Simulation summary

Calculations on Ti3NbRu (space group #160) with SCAN yield a DOS near E_F (about ±0.4 eV) of 1.030 states/eV per atom.

Calculations on GaSbSeTe2 (space group #8) with rVV10 yield a DOS near E_F (about ±0.4 eV) of 0.256 states/eV per atom.

With DFT (PBEsol), we obtain for FeMn2Pt2Ni4 (space group #71) (remark: not the ground state) a DOS near E_F (about ±0.4 eV) of 1.376 states/eV per atom, a spin polarization around the Fermi energy of 13.55 %, an arithmetic mean of the Voigt and Reuss shear moduli of 87.64 GPa, an aggregate Young's modulus Y (VRH) of 226.5 GPa, a maximum phonon frequency at Γ (simulation cell) of 261.6 cm^-1 and a maximum local spin moment of 2.873 μB.

With DFT (LDA), we obtain for Cu3AsSe4 (space group #215) a DOS near E_F (about ±0.4 eV) of 0.455 states/eV per atom and a maximum phonon frequency at Γ (simulation cell) of 230.2 cm^-1.